{"compound": "tetragonal O3SrTi", "system": "ion: Cu, by: interstitial, directions: 1", "method": "r²SCAN (on a learned potential's structures, which DFT didn't relax again where its forces were small, with any size correction from that potential's own relaxations)", "migration barrier for interstitial Cu [eV]": 1.32}
{"compound": "Sr4Al6O12Te", "space_group": "I-43m", "system": "ion: Cu, by: interstitial, directions: 1", "method": "r²SCAN (on a learned potential's structures, which DFT didn't relax again where its forces were small, with any size correction from that potential's own relaxations)", "migration barrier for interstitial Cu [eV]": 1.46}
{"compound": "hexagonal AlLaO9Si3", "space_group": "P-6c2", "system": "ion: Cu, by: interstitial, directions: 1", "method": "r²SCAN (on a learned potential's structures, which DFT didn't relax again where its forces were small, with any size correction from that potential's own relaxations)", "migration barrier for interstitial Cu [eV]": 1.73}
{"compound": "tetragonal O8SrTe3", "space_group": "P42/m", "method": "r²SCAN (on a learned potential's structures, which DFT didn't relax again where its forces were small, with any size correction from that potential's own relaxations)", "migration barrier for interstitial Cu [eV]": 0.50}
{"compound": "kotoite (B2Mg3O6)", "system": "ion: Cu, by: interstitial, directions: 1", "method": "r²SCAN (on a learned potential's structures, which DFT didn't relax again where its forces were small, with any size correction from that potential's own relaxations)", "migration barrier for interstitial Cu [eV]": 1.27}